Calculated properties

Formula, Symmetry, System, Method, Remark, Result
BTeF, #160, -, mTASK, doubtful, m_h* (harmonic average over directions) 0.235 m₀
HfTi3N2, #74, -, HSE12+SOC, -, average DOS within approximately ±0.4 eV of the Fermi level 0.305 states/eV per atom
Mo3Ir, Pm-3n, -, PET-OMat-S (machine-learned potential), -, mean atomic volume 15.5 Å^3/atom
AgGeSeS2, #12, -, rVV10, -, mean atomic volume 23.8 Å^3/atom
Cu2ZnSiS2Se2, #42, -, MACE-MPA-0 (machine-learned potential), -, shear modulus (VRH average) 26.47 GPa; isotropic Young's modulus in the Voigt–Reuss–Hill (VRH) scheme 70.33 GPa; ν_VRH 0.328; polycrystalline P-wave velocity 4.764 km s⁻¹; transverse elastic wave velocity in the polycrystal 2.408 km s⁻¹; Debye temperature derived from elastic moduli 295.5 K
Au2InBS4, #82, -, DFT-r2SCAN, -, E_f -0.29 eV atom⁻¹
RuRhCdSn, #216, -, rev-vdW-DF2, -, mean atomic volume 16.4 Å^3/atom
half-Heusler ScPdSb, -, -, DFT-HSE06, -, calculated smallest valence-to-conduction band gap at the same k-point 1.481 eV
VTaCSe2, P3m1, -0.75% biaxial strain in the (11-20) plane, r2SCAN+D3(BJ), -, length of lattice vector a 3.208 Å; unit cell dimension c 8.803 Å; calculated density 8.465 g cm⁻³; average nearest-neighbour interatomic distance 2.300 Å; shortest Se–neighbor distance in the first coordination shell 2.493 Å; maximum first-shell Se–neighbour separation r_max 2.593 Å
InAlO3, #148, -, PET-OMAD-S (machine-learned potential), -, mean atomic volume 10.6 Å^3/atom
ScAgTe2, R3m, -, DFT-HSE06, -, calculated smallest valence-to-conduction band gap at the same k-point 1.884 eV
Zn2Cd2Se3Te, #6, -, SevenNet-l3i5 (machine-learned potential), without LO-TO splitting, top zone-centre optical mode 190 1/cm
YSc4GaN6, #164, -, DFT-PBEsol, -, shear modulus (VRH average) 122.9 GPa; isotropic Young's modulus in the Voigt–Reuss–Hill (VRH) scheme 307.1 GPa; elastic stiffness constant C11 387.4 GPa; elastic stiffness constant C12 125.3 GPa; elastic stiffness constant C13 99.40 GPa; elastic stiffness constant C33 412.2 GPa
InAl4BSb6, #156, -, SevenNet-0 (machine-learned potential), -, E_f 0.02 eV atom⁻¹
AuCrS2, #166, biaxially strained by -2% in the (10-10) plane, mBEEF, -, net spin moment 0.00 Bohr magnetons per atom
SrGa2Ge2, #164, -, DFT-HSE06, without LO-TO splitting, top zone-centre optical mode 228 1/cm
LaAuSb2, P4/nmm, on the lattice of LaCoSb2, PET-OMat-S (machine-learned potential), -, lowest optical-branch frequency at the BZ center (negative for an imaginary mode) 51.16 1/cm
CsK3Au2Sb2, Pm, on the lattice of CsK3Au2As2, DFT-PBEsol, -, lowest optical-branch frequency at the BZ center (negative for an imaginary mode) 41.49 1/cm
Na2AcLaSe4, #10, -, DFT-r2SCAN, -, m_h* (harmonic average over directions) 1.313 m₀
Mg2YN, R-3m, -, DFT-PBEsol, -, lowest optical-branch frequency at the BZ center (negative for an imaginary mode) 44.16 1/cm
BeHgMg2Se4, #160, -, DFT-HSE06, -, calculated band-gap energy 1.68 eV
Cu2MgSiSe2Te2, #5, -, PET-OMat-S (machine-learned potential), -, shear modulus (VRH average) 20.79 GPa; isotropic Young's modulus in the Voigt–Reuss–Hill (VRH) scheme 55.16 GPa; ν_VRH 0.327; polycrystalline P-wave velocity 4.074 km s⁻¹; transverse elastic wave velocity in the polycrystal 2.067 km s⁻¹; Debye temperature derived from elastic moduli 235.0 K
GaBP2, P-4m2, -, MN12-SX, -, calculated band-gap energy 1.08 eV
MnPt2, #71, -, DFT-PBEsol, not the ground state, bulk modulus 211 GPa